Calculated properties

Crystal, Symmetry, System, Method, Remark, Result
MgIr2In, No. 123, "neutral interstitial H atom, 32-atom supercell", HSE06 hybrid DFT, -, mean density of states in a window of roughly ±0.4 eV centred on EF 0.209 states/eV per atom
HfVZrCrN4, Pmm2, -, AM05, -, mean density of states in a window of roughly ±0.4 eV centred on EF 0.489 states/eV per atom; spin polarisation of the electronic states near the Fermi level 23.75 %; largest single-site spin moment (m_max) 2.508 Bohr magnetons
La2BiO2, I4/mmm, "Lu substituting for Bi, 1 in 5", HSE06 hybrid DFT, "doubtful: a missing or small moment may come from starting with too little spin, or none", mean density of states in a window of roughly ±0.4 eV centred on EF 0.140 states/eV per atom
Sr3Ag2Fe2O5S2, No. 139, -, SOGGA, not the ground state, mean density of states in a window of roughly ±0.4 eV centred on EF 0.303 states/eV per atom; spin polarisation of the electronic states near the Fermi level -23.77 %; largest single-site spin moment (m_max) 3.298 Bohr magnetons
Zr2Zn3In3, No. 47, "Mo at the Zr position, 1/8 substitution", DFT-LDA, -, mean density of states in a window of roughly ±0.4 eV centred on EF 0.311 states/eV per atom
Ti6Ge2Si, No. 157, "neutral vacancy on the Si sublattice, 54-atom supercell", r2SCAN+SOC, -, mean density of states in a window of roughly ±0.4 eV centred on EF 0.686 states/eV per atom
Ti4CrC2N3, No. 160, "F at the N position (site 1 of 3), 1/12 substitution", r2SCAN meta-GGA, -, mean density of states in a window of roughly ±0.4 eV centred on EF 0.304 states/eV per atom; spin polarisation of the electronic states near the Fermi level -11.65 %; largest single-site spin moment (m_max) 2.436 Bohr magnetons
HfWMo2Si8, No. 65, -, r2SCAN meta-GGA, -, mean density of states in a window of roughly ±0.4 eV centred on EF 0.200 states/eV per atom